Computed values

PBE run on Li8HfO6 in R-3, +2% biaxial strain in the (0001) plane finished: hole mass (harmonic mean over directions) = 1.264 m_e, energy relative to the unstrained cell = 3.918 meV/atom, mean in-plane stress, positive in tension = 3.780 GPa
PBEsol run on PtHgO2 in P21/c finished: hole mass (harmonic mean over directions) = 0.817 m_e
PBEsol run on theta-alumina, +4.5% uniaxial strain along [010] finished: hole mass (harmonic mean over directions) = 5.939 m_e
r2SCAN+D3(BJ) run on niobium oxytrichloride (NbOCl3) in No. 136, at 3 GPa finished: hole mass (harmonic mean over directions) = 1.327 m_e
GLLB-SC run on Ti2HfSiO8 in No. 6 finished: hole mass (harmonic mean over directions) = 2.024 m_e
r2SCAN run on Ca3SiSe in Imma, -1% biaxial strain in the (001) plane finished: hole mass (harmonic mean over directions) = 0.672 m_e, energy relative to the unstrained cell = 0.861 meV/atom, mean in-plane stress, positive in tension = -0.453 GPa
PBEsol run on HfZrO4 in P-4m2 (remark: doubtful) finished: hole mass (harmonic mean over directions) = 1.661 m_e
r2SCAN run on K2WO4 in C2/m finished: hole mass (harmonic mean over directions) = 3.052 m_e
PBE run on ordered Cd0.25Zn0.75O in No. 215 finished: hole mass (harmonic mean over directions) = 0.261 m_e
RPBE run on BiCuK2Br6 in No. 225, at 4 GPa finished: hole mass (harmonic mean over directions) = 0.355 m_e
optB88-vdW run on Mg5Hg2O7 in R-3m (remark: doubtful) finished: hole mass (harmonic mean over directions) = 1.628 m_e
PBEsol run on Sc4Al3N7 in Immm, -1.2% biaxial strain in the (001) plane finished: hole mass (harmonic mean over directions) = 0.418 m_e, energy relative to the unstrained cell = 4.989 meV/atom, mean in-plane stress, positive in tension = -6.542 GPa
r2SCAN run on BaPbHf2O6 in P4/mmm (remark: doubtful) finished: hole mass (harmonic mean over directions) = 1.607 m_e
LDA run on InY2N3 in No. 139 finished: hole mass (harmonic mean over directions) = 0.373 m_e
r2SCAN run on ordered In0.2Ga0.8N in No. 119 finished: hole mass (harmonic mean over directions) = 0.338 m_e
r2SCAN run on SnZrO4 in No. 5, +1.5% biaxial strain in the (001) plane, other dimensions held (remark: doubtful: a control may not isolate what it is meant to, or may not be quite as described) finished: hole mass (harmonic mean over directions) = 3.528 m_e, energy relative to the unstrained cell = 0.257 meV/atom, mean in-plane stress, positive in tension = 0.329 GPa